With GGA-PBEsol, we obtain for MgSe₂TeZn₂(010) surface (Cm) (8.3 Å film) an electron affinity of 3.6 eV.